Simulation summary

1. gaseous EtCOMe, name: 2-butanone: binary-encounter-Bethe (BEB) theory on Hartree-Fock orbitals with an ωB97M-V threshold (remark: not checked against measurements) electron-impact total ionization cross section (TICS) at 70 eV 11.1 Å², electron-impact total ionization cross section (TICS) at 100 eV 11.0 Å², electron-impact total ionization cross section (TICS) at 200 eV 8.97 Å², electron-impact total ionization cross section (TICS) at 500 eV 5.36 Å², electron-impact total ionization cross section (TICS) at 1000 eV 3.28 Å²
2. gas-phase oxidative addition Ru(PhEt) + SiH4 → RuH(PhEt)(SiH3), PhEt: ethylbenzene: PW6B95-D3(BJ) on a saddle from the learned potential OrbMol-v2 (remark: not checked against measurements; DFT didn't confirm this saddle) relative electronic energy ΔE of the singlet TS (separated reactants as zero) 33.9 kJ/mol
3. Mo(PhEt)2 adsorbed on Mo(110), PhEt: ethylbenzene: rev-vdW-DF2 change in zero-point energy upon adsorption -0.15 eV, Bader net charge Q_ads -0.63 e, work-function difference between the surface with and without the adsorbate, one adsorbate per 1.75 nm² -1.07 eV, highest-frequency harmonic mode of the adsorbate 3103 cm^-1
4. aqueous cleavage of the Si-O bond of SiF-O at a corner of the cube Si8O12, whose other corners bear H (a cluster model of SiO2) by water, model with 3 extra explicit waters, reacting associatively in pure water: LC-ωPBE-D3(BJ)/SMD//B3LYP-D4 (remark: this method missed its lab check; the change with temperature is unreliable) base-10 logarithm of the per-bond Eyring rate (s⁻¹) in neat water at 80 °C 2.5, base-10 logarithm of the per-bond Eyring rate (s⁻¹) in neat water at 160 °C 2.8